Task: estimate the DD-r²SCAN result for a substitutional N impurity at the O site in α-aluminium oxide (net spin 0 μB at charge +3 and 1 μB at charge +2) (remark: it has rearranged away from the named sites; a lower electronic state was found; such values missed their lab check).
Answer: reorganization energy in charge state +3, from the optimized geometry of charge state +2 2.86 eV, Huang–Rhys S of the final charge state +3 after a vertical transition at the geometry of charge state +2 32, effective phonon energy at charge +3, +3/+2 configuration coordinate 88 meV, reorganization energy in charge state +2, from the optimized geometry of charge state +3 5.63 eV, Huang–Rhys S of the final charge state +2 after a vertical transition at the geometry of charge state +3 100 and effective phonon energy at charge +2, +3/+2 configuration coordinate 53 meV

Task: estimate the rev-vdW-DF2 result for Zn_3 on clean β-Si$_{3}$N$_{4}$(0001) (unreacted with the surface) (remark: the same calculation in r2SCAN+rVV10 missed its lab check; the surface is metastable, as it has a lower form).
Answer: heaped or upright minus flat-lying energy difference 1.98 eV

Task: estimate the harmonic transition-state theory on optB88-vdW//rev-vdW-DF2 result for the reaction Ru(Me-amd)2(CO)2* → Ru(Me-amd)(CO)2* + Me-amd* on Ru(0001) precovered with 4.4 C2H5 per nm² (1.59 nm² cell, Me-amd: N,N'-dimethylacetamidinate) (remark: the same calculation in rev-vdW-DF2 missed its lab check on clean surfaces' barriers; the layer rearranges into a higher form than its reference, and a lower one may exist; the search may have missed a lower arrangement of the layer; DFT didn't follow the whole path; may be too fast, as any rise to the separated fragments isn't counted).
Answer: base-10 logarithm of the forward reaction rate constant in s⁻¹ at 200 °C 10.3, base-10 logarithm of the forward reaction rate constant in s⁻¹ at 300 °C 10.9, base-10 logarithm of the forward reaction rate constant in s⁻¹ at 400 °C 11.3 and log10(reaction probability per collision from the gas) at 300 °C, site blocking by the layer ignored 0.0

Q: What does HSE06+D3(BJ) give for an O vacancy near the a-HfO$_{2}$/monolayer-WSe$_{2}$ interface (2.5 Å into the amorphous HfO2 from interface 1, at a site bonded to 3 Hf) (remark: one site in one model)?
A: The total spin moment in charge state 0 is 0.00 μ_B and the minimum Hf–Hf distance across the vacancy (q = 0) is 3.19 Å.

Q: What does DD-RSH-CAM give for a substitutional Rh impurity at the Dy site in dysprosium(III) oxide in Ia-3 (on the 8a site with 6 O neighbours at a mean 2.28 Å) (remark: a charge may not be stable; a further charge may be stable)?
A: The lowest stable charge state is -4 e.

Q: What does DFT (r2SCAN) give for an O atom (bonded to 3 Ga; 2.74 Å from the defect) at an O vacancy holding one H (charge -1; as H on metal; the missing O was bonded to 2 In and 2 Ga; nearest metals In at 1.8 Å, Ga at 2.0 Å, In at 2.1 Å, Ga at 2.5 Å and Ga at 3.7 Å) in In-Ga-O in the amorphous phase (In:Ga at. ratio 1:2) (remark: such values missed their lab check; a learned potential made the glass; metals trap two of the electrons, and in HSE06 such forms are almost never as stable as charge +1)?
A: The ¹⁷O quadrupolar coupling constant C_Q is 5.72 MHz and the electric field gradient asymmetry parameter is 0.13.

Q: What does rev-vdW-DF2 give for the splitting of surface-bound SiHCl$_{3}$ into surface-bound SiHCl$_{2}$ and Cl on the Co/Si-terminated (100) face of CoSi already carrying 4.3 PF$_{3}$ adsorbates per square nanometer (1.17 nm² cell) (remark: this method missed its lab check on clean surfaces' barriers; the saddle has no imaginary mode on a rigid slab; an earlier saddle may be higher)?
A: The reverse activation energy relative to the separately adsorbed products is 1.79 eV and the apparent activation energy relative to the gas-phase reactant is 0.70 eV.

Task: estimate the ωB97M-V//ωB97X-D3(BJ) result for the reactant complex of the gas-phase abstraction Pt(MeCp)(CH3)3 + CF3 → Pt(MeCp)(CH2)(CH3)2 + CHF3 (doublet) (remark: not checked against measurements).
Answer: enthalpy relative to the separated reactants at 298 K -7.2 kJ/mol

Q: What does DFT (r2SCAN) give for palladium monosilicide in Pnma (MnP-type structure, axes b < a < c, in tension along [010], other stresses relaxed) (remark: past the first instability in r2SCAN)?
A: The dilatation at 15% applied strain in tension is 3.5 %, the dilatation at 17.5% applied strain in tension is 3.8 %, the dilatation at 20% applied strain in tension is 3.5 %, the dilatation at 21.2% applied strain in tension is 3.3 % and the dilatation at 22.5% applied strain in tension is 2.9 %.

Q: What does r²SCAN+rVV10 give for the initially bare (100) surface of MgO after O→S exchange of 0.7 per nm² (1.41 nm² cell)?
A: The vacuum level shift relative to the unmodified surface, referenced to the electrostatic potential deep in the slab is 0.47 eV.

Task: estimate the hybrid DFT (HSE06) result for interstitial H near the interface of pseudomorphic Ge on Si(001) (0.0 Å into the Si from interface 1, bonded to 1 Ge + 1 Si at charge +1, bonded to 1 Si at charge -1) (remark: one site in one model; one charge is only metastable; this method missed its lab check; includes rebonding).
Answer: total mass-weighted displacement, +1/-1 6.6 amu^½ Å

Q: What does optB86b-vdW on r²SCAN geometries give for K diffusion by exchange with a vacancy in moly disilicide in I4/mmm (on Si's site, paired with a vacancy of Si, rich limits set by the pure elements or spontaneous vacancies, ignoring other compounds) (remark: the same calculation in r2SCAN missed its lab check; may not be converged with the cell's size; diffusion in real samples may be far faster)?
A: The diffusion activation energy at the equilibrium vacancy concentration under Mo-rich conditions is 1.86 eV and the diffusion activation energy at the equilibrium vacancy concentration under Si-rich conditions is 2.55 eV.

Q: What does PBE0-D3(BJ) on r²SCAN+rVV10 geometries give for one NO molecule in amorphous As2Se3 (at one cell's lowest site, centred 2.9 Å from the nearest atom of the undisturbed glass, closest contact N to Se 2.86 Å) (remark: not checked against measurements; a learned potential made the glass; the search can miss sites where the gas takes an electron or reacts)?
A: The dissolution energy (referenced to the free gas, negative if favorable) is -0.19 eV.

Q: What does DFT (r2SCAN) give for Si-site N impurity at the basal 90° Shockley partial dislocation with C core in carborundum in P6$_{3}$mc (4H polytype, Burgers vector 1/3⟨1-100⟩, line along ⟨11-20⟩, glide plane (0001), core structure: glide set, with the double-period reconstruction, one defect per 12.3 Å of line)?
A: The d$_{NN}$(N), bulk, q = +1 is 1.67 Å and the Löwdin partial charge of N in the bulk for the +1 charge state is 0.05 e.

Q: What does DFT (r2SCAN) give for TaC in Fm-3m (in shear on (110) along [1-10], other stresses relaxed) (remark: past the first instability in r2SCAN)?
A: The elastic strain energy per atom at a shear strain of 24.5% is 463.4 meV/atom.

Task: estimate the RPBE on rescaled r²SCAN geometries result for the bound O–vacancy pair, with the vacancy on the Ti site, in RuTi in Pm-3m (O next to 1 Ru and 4 Ti, one Ru atom moved from its own site to a site of Ti, including the vacancy's formation, O taken from O2 gas, removed Ti referred to the pure element) (remark: not checked against measurements).
Answer: dissolution energy neglecting zero-point vibrations 1.16 eV and dissolution energy with r2SCAN zero-point correction 1.20 eV

Q: What does RPBE//rev-vdW-DF2 give for SiH$_{2}$I adsorbed on the Si-terminated NbSi$_{2}$(10-12) surface pre-covered by 6.5 Br nm⁻² (1.53 nm² cell) (remark: the same calculation in rev-vdW-DF2 missed its lab check on clean surfaces; the surface itself rearranges; the layer rearranges into a higher form than its reference, and a lower one may exist)?
A: The formation energy taking SiH$_{4}$(g), HI(g) and H$_{2}$(g) as reference states is 0.36 eV.

Task: estimate the hybrid DFT (HSE06) result for a H–La defect pair (H$_{i}$–La$_{Zr}$) in monoclinic zirconium oxide (charge +1, spin 1/2, about C1 symmetry) (remark: a lower, rearranged state exists).
Answer: total spin-up minus spin-down population of the H atoms 0.00 electrons, total spin-up minus spin-down population of the La atoms 0.02 electrons, total spin-up minus spin-down population of the O atoms 1.01 electrons and total spin-up minus spin-down population of the Zr atoms -0.03 electrons

Task: estimate the DFT (r2SCAN) result for strontium difluoride in Fm-3m (fluorite-type structure, in shear on (001) along [110], other stresses relaxed).
Answer: volume strain ε$_{V}$ under 1.4% applied shear strain 0.0 %, volume strain ε$_{V}$ under 3.5% applied shear strain 0.0 %, volume strain ε$_{V}$ under 7% applied shear strain 0.1 %, volume strain ε$_{V}$ under 10.5% applied shear strain 0.3 %, volume strain ε$_{V}$ under 14% applied shear strain 0.5 % and volume strain ε$_{V}$ under 17.5% applied shear strain 0.7 %

Q: What does ωB97M-V/SMD//B3LYP-D4 give for the intermediate of the AlF$_{2}$(H$_{2}$O)-NHAl(OH)$_{2}$(H$_{2}$O) + HCl reaction (AlN cluster model, Al–N cleavage, in water) (3 further explicit waters, etchant at 1 mol/L, its parts already together, a path on which the metal first binds the new group; at this point: with the bond whole and a new group other than water on the metal)?
A: The Wiberg bond index of the Al–N bond to the leaving group is 0.41, the central Al atomic charge (IAO) is 1.36 e, the intrinsic atomic orbital (IAO) charge of the departing nitrogen is -1.03 e and the WBI of the newly formed Al–Cl bond is 0.60.

Task: estimate the DFT (r2SCAN) result for a Ga atom (bonded to 5 O; 3.18 Å from the defect) at an O vacancy holding one H (charge +1; as H on metal; the missing O was bonded to 3 In and 1 Zn; nearest metals In at 2.1 Å, In at 2.2 Å, Zn at 2.2 Å, In at 2.4 Å and Ga at 2.9 Å) in amorphous In-Ga-Zn-O (In:Ga:Zn = 3:1:1) (remark: such values missed their lab check; a learned potential made the glass).
Answer: ⁷¹Ga NMR quadrupolar coupling parameter C_Q 10.5 MHz and electric field gradient asymmetry parameter 0.78

Task: estimate the B3LYP-D4/C-PCM result for the first transition state in the aqueous cleavage of the Si-H bond of SiH(SiH3)2-H (a cluster model of silicon) by F⁻ (6 further explicit waters, etchant at 1 mol/L, associative path; at this point: Si-F forms).
Answer: length of the Si–H bond to the leaving group 1.485 Å, imaginary-mode frequency ν$_{i}$ (magnitude) 54 cm-1, Si-F distance (forming bond) 2.062 Å and attack angle relative to the bond to the leaving group 83 °

Q: What does optB88-vdW//rev-vdW-DF2 give for adsorbed CH$_{3}$C(C)NH$_{2}$ on Co/Si-terminated CoSi$_{2}$(110) (remark: the same calculation in rev-vdW-DF2 missed its lab check)?
A: The formation energy taking CH$_{4}$(g), NH$_{3}$(g) and H$_{2}$(g) as reference states is 2.73 eV.

Q: What does r²SCAN+rVV10 give for HfO$_{2}$ (polar orthorhombic, No. 29) doped with La and V on 3.12% and 3.12% of the cation sites respectively (stress-free, one quasi-random Hf30LaVO64 cell)?
A: The mean strain-clamped static permittivity, electronic plus ionic is 24.4, the static dielectric tensor component ε$_{11}$ at fixed strain, with 1 along the long axis a is 21.5, the static relative permittivity ε$_{r}$ along the b axis at constant strain is 26.3 and the static dielectric constant along the polar c axis at fixed strain is 25.3.